{"compound": "Ag2SiS3", "space_group": "Cc", "method": "r2SCAN+rVV10", "calculated band gap E_g [eV]": 2.0}
{"compound": "TiTaB2", "space_group": "Amm2", "system": "interstitial H", "method": "r²SCAN", "M_tot(host cell + one H atom) − M_tot(host cell) [μB]": 0.00}
{"compound": "ZnHfO3", "space_group": "R3c", "method": "HSE06", "calculated lowest direct bandgap [eV]": 5.34, "calculated density [g/cm^3]": 8.36}
{"compound": "La2MgSiO6", "space_group": "R-3", "method": "HSE06", "calculated lowest direct bandgap [eV]": 5.61}
{"compound": "Li5PbGa3F18", "space_group": "P321", "method": "r2SCAN+rVV10", "heat of formation [eV atom⁻¹]": -2.9}
{"compound": "Ni15Zn12Al2As2", "space_group": "P2/m", "method": "r²SCAN", "shear modulus μ [GPa]": 43, "Young's modulus (Y) [GPa]": 118}
{"compound": "Cs3Ca2Cl7", "space_group": "I4/mmm", "method": "TDDFT on the F centre (PBE0, in an embedded cluster)", "splitting of the F-center band components at the TD-DFT level [eV]": 0.91}
{"compound": "Sr4SiTeS", "space_group": "I2_12_12_1", "method": "r2SCAN+rVV10", "V/N [A^3/atom]": 31}